DFT results

B2GP-PLYP-D3(BJ)//ωB97X-D3(BJ) gives the gas-phase dissociative ionization e⁻ + GaMe(NHtBu) → Ga(NHtBu) + CH3⁺ + 2 e⁻ (remark: not checked against measurements) a thermodynamic threshold (T = 0 K) of 10.85 eV.

HSE06 on r²SCAN geometries gives a Ga atom (neighbours O at 1.88, 1.92, 2.00, 2.01 and 2.03 Å; nearest metal Ga at 2.85 Å; 4.36 Å from the defect) at an O vacancy holding two H (charge +1; as H2; the missing O was bonded to 3 Ga; nearest metals Ga at 1.7 Å, Ga at 2.6 Å, Ga at 2.8 Å, Ga at 2.9 Å and Ga at 3.4 Å) in a-GaZnO (Ga:Zn = 5:1) (remark: not checked against measurements; a learned potential made the glass; this method's Ga and In couplings were 30 to 70% too small in two measured radicals; the isotropic part lacks core polarization; this form is never the stable one in HSE06) a Ga-69 isotropic HFCC of 67.5 MHz, a smallest-magnitude principal component of the ⁶⁹Ga HFC tensor of 65.1 MHz, a ⁶⁹Ga HFC tensor principal value of intermediate magnitude of 65.2 MHz and a largest-magnitude principal value of the ⁶⁹Ga hyperfine tensor of 72.3 MHz.